First-principles data

* amorphous In-Ga mixed oxide with a molar In-to-Ga ratio of 1:1, O atom (bonded to 2 In and 1 Ga; 2.85 Å from the defect) at an O vacancy (charge 0; the missing O was bonded to 1 In and 2 Ga; nearest metals Ga at 1.4 Å, Ga at 1.6 Å, In at 2.6 Å, In at 3.8 Å and In at 3.9 Å): LAK on r2SCAN geometries (remark: such values missed their lab check; a learned potential made the glass) C_Q (e²qQ/h) of ¹⁷O 4.04 MHz
* amorphous indium gallium zinc oxide with an atomic ratio of In:Ga:Zn = 2:2:1, O atom (bonded to 2 In and 1 Ga at 1.84 to 2.15 Å), defect-free, quenched sample 4: r²SCAN (remark: such values missed their lab check; a learned potential made the glass) C_Q (e²qQ/h) of ¹⁷O 4.81 MHz, electric field gradient asymmetry parameter 0.32
* clean ruthenium (0001) surface, reaction Hf(NMe2)4 → Hf(NMe2)3* + NMe2* (Hf(NMe2)4 = tetrakis(dimethylamido)hafnium) at a full inhibitor layer of methoxytrimethylsilane (bound by SiMe3(OMe) → SiC4H11O* + ½ H2; 2.5 per nm²), less one molecule per cell,, 1.57 nm² cell, gas at 10 Pa: transition-state theory on r2SCAN+rVV10 (remark: not checked against measurements; from a constrained structure, not a true saddle; the product can fall back, so it assumes a further step that takes 1 s; with estimated vibrations) log10(r_net / s⁻¹) per site at 150 °C, competing reactions neglected -3.7, log10(r_net / s⁻¹) per site at 250 °C, competing reactions neglected -5.6, log10(r_net / s⁻¹) per site at 350 °C, competing reactions neglected -7.9
* acid attack by aqueous H3O⁺ on the silicon nitride model cluster Si(NHSiH3)2F-NHSiH3 with hydrolysis of its Si–N bond, 3 further explicit waters, etchant at 1 mol/L, an alternative to the lowest path found, associative path: ωB97M-V/C-PCM//B3LYP-D4 (remark: this method missed its lab check; ωB97M-V's Si-N barriers are far below those from measured etch rates) overall free-energy barrier ΔG‡ (25 °C, largest climb from the reactants or any earlier minimum) 45.4 kJ mol⁻¹